Within DFT-LDA, Cs2Nb2I3Br3 (Amm2) is found to have a formation enthalpy of -1.3 eV/atom.
Ge<sub>2</sub>Si (#44) was studied in GGA-PBE, where its formation enthalpy equals 0.0 eV/atom.
Within GGA-PBEsol, Pb<sub>2</sub>BiTaO<sub>6</sub> (#123) is found to have a formation enthalpy of -1.6 eV/atom.
Within revTPSS, Sc<sub>2</sub>InAlO<sub>6</sub> (#187) (remark: doubtful: it includes the strain energy of another functional's geometry) is found to have a formation enthalpy of -2.8 eV/atom.
LuYSi<sub>2</sub>O<sub>7</sub> (#15) was studied in SevenNet-l3i5 (machine-learned potential), where its formation enthalpy equals -3.2 eV/atom.
HfTa<sub>2</sub>C<sub>3</sub> (#164) was studied in DFT-LDA (remark: doubtful: it includes the strain energy of another functional's geometry), where its formation enthalpy equals -0.8 eV/atom.
Within GGA-PBEsol, Ga<sub>5</sub>PAs<sub>2</sub>Sb<sub>2</sub> (#160) is found to have a formation enthalpy of -0.2 eV/atom.
Ti<sub>4</sub>AlN<sub>5</sub> (#166) was studied in optB88-vdW (remark: doubtful: it includes the strain energy of another functional's geometry), where its formation enthalpy equals -2.0 eV/atom.
HgZn<sub>4</sub>Se<sub>3</sub>Te<sub>2</sub> (#160) was studied in GGA-PBE (remark: doubtful: it includes the strain energy of another functional's geometry), where its formation enthalpy equals -0.5 eV/atom.
Within PBE+U, TmEuNi8B2 (P6/mmm) is found to have a formation enthalpy of -0.4 eV/atom.
Within vdW-DF, ScPb<sub>2</sub>NbO<sub>6</sub> (#38) is found to have a formation enthalpy of -2.5 eV/atom.
ScSi<sub>2</sub>TaO<sub>8</sub> (#119) was studied in rSCAN (remark: doubtful: it includes the strain energy of another functional's geometry), where its formation enthalpy equals -3.3 eV/atom.